1. m-phase Hf₀.₅Zr₀.₅O₂ (P21/c) with a cerium content of 6.25% of all cations, +1% biaxial strain relative to the polar phase's (111) plane, lowest-energy orientation for this phase, one Hf₁₅Zr₁₅Ce₂O₆₄ SQS cell: r²SCAN+rVV10 volume per cation 33.60 Å³, σ∥ (mean in-plane stress, tensile positive) -4.8 GPa